RbCrCl3 [C2/c] | r2SCAN+U+rVV10 | mean vibrational wavenumber of the Rb sublattice: 61 cm-1 | mean vibrational wavenumber of the Cr sublattice: 183 cm-1 | mean vibrational wavenumber of the Cl sublattice: 161 cm-1
Y2SiO5 (yttrium orthosilicate) [Pnma] | r2SCAN | strongest infrared line wavenumber: 289 cm-1 | integrated IR intensity (strongest peak): 1152 km/mol | IR intensity summed over all modes: 6964 km/mol | highest polar longitudinal optical phonon frequency: 1016 cm-1
CrTa2F12 [P-1] | r2SCAN+U+rVV10 and HSE06 | strongest infrared line wavenumber: 570 cm-1 | integrated IR intensity (strongest peak): 878 km/mol | IR intensity summed over all modes: 4251 km/mol | highest polar longitudinal optical phonon frequency: 742 cm-1
Bi2GeO5 [Cm] | r2SCAN | highest phonon frequency ω_max: 785 cm-1 | maximum longitudinal phonon frequency at the Gamma point: 781 cm-1 | average phonon frequency ⟨ω⟩: 322 cm-1 | ΘD from the first moment of the phonon DOS: 618 K | maximum phonon gap width Δω_max: 54 cm-1 | zero-point energy: 59.9 meV per atom